Computed values

When Sr5Bi2O2 (P4/mmm, No. 123) is calculated with mBEEF, the volume is 29.4 Å³/atom.